When Ir$_2$S$_3$Si [Pc, #7] is calculated with r2SCAN+rVV10, the density is 9.18 g/cm³, the energy above competing phases is -8 meV/atom and the cohesive energy is 5.51 eV/atom.
We ran DFT (r2SCAN) on CeOSi [Cmcm, #63] and found that its density is 5.67 g/cm³, its energy above competing phases is 52 meV/atom, its cohesive energy is 6.05 eV/atom and its states at Fermi level is 0.73 per eV per atom.